Computed values

r2SCAN meta-GGA run on V10FeCo (I4/mmm), on the lattice of Nb10FeCo (remark: doubtful) finished: mean density of states in a window of roughly ±0.4 eV centred on EF = 1.099 states/eV per atom, spin polarization around the Fermi energy = -31.65 %, maximum spin magnetic moment on a single atom = 2.995 μ_B
r2SCAN meta-GGA run on Sc7Ge2Te2 (No. 44), ε_[001] = +0.75%, uniaxial finished: mean density of states in a window of roughly ±0.4 eV centred on EF = 0.877 states/eV per atom, energy relative to the unstrained structure = 0.190 meV per atom, uniaxial stress (tension positive) = 0.615 GPa
GGA-PBEsol run on SnMoS4 (No. 51) (remark: doubtful: the cell's symmetry or starting geometry may have kept it from a lower structure) finished: mean density of states in a window of roughly ±0.4 eV centred on EF = 0.344 states/eV per atom
AM05 run on CaGaAl (P63/mmc) finished: mean density of states in a window of roughly ±0.4 eV centred on EF = 0.399 states/eV per atom
vdW-DF3-opt1 run on TiMo2TaS8 (No. 187) finished: mean density of states in a window of roughly ±0.4 eV centred on EF = 0.311 states/eV per atom
WC run on Sn2Cu5S7 (C2), +2.4% biaxial strain in the (100) plane finished: mean density of states in a window of roughly ±0.4 eV centred on EF = 0.369 states/eV per atom, energy relative to the unstrained structure = 6.177 meV per atom, direction-averaged in-plane stress σip (positive for tension) = 2.090 GPa
GGA-PBEsol run on Mo2C (dimolybdenum carbide) (No. 60), (100)-plane biaxial strain: +1% finished: mean density of states in a window of roughly ±0.4 eV centred on EF = 0.555 states/eV per atom, energy relative to the unstrained structure = 3.355 meV per atom, direction-averaged in-plane stress σip (positive for tension) = 4.635 GPa
GGA-PBEsol run on Ru4PtNi (No. 8), Cm-ordered, unlike-pair fraction 38% finished: mean density of states in a window of roughly ±0.4 eV centred on EF = 1.179 states/eV per atom, total-energy difference E − E(ordered Amm2) = 9.322 meV per atom
r2SCAN meta-GGA run on Ti4MoGeSi2 (No. 63) finished: mean density of states in a window of roughly ±0.4 eV centred on EF = 0.649 states/eV per atom, total-energy difference E − E(ordered Imm2) = -54.48 meV per atom
rVV10 run on Ti6NbAl5 (No. 65), (010)-plane biaxial strain: +2.4% finished: mean density of states in a window of roughly ±0.4 eV centred on EF = 0.934 states/eV per atom
r2SCAN meta-GGA run on ZrCu2Ni2In (P-4m2) (remark: doubtful: the average over energy may be far from the value at the Fermi level itself, and can even change the other way) finished: mean density of states in a window of roughly ±0.4 eV centred on EF = 0.611 states/eV per atom
AM05 run on LaAg3O4 (Pm-3n) finished: mean density of states in a window of roughly ±0.4 eV centred on EF = 0.336 states/eV per atom